DFT results

Calculations on ordered Mg0.2Cd0.8Te [R3m] with HSE06 yield a calculated direct band gap of 1.78 eV and a bandgap calculated with spin–orbit coupling (SOC) of 1.49 eV. Calculations on Ba2CaSeO6 [Fm-3m] with HSE06 yield a calculated direct band gap of 4.26 eV.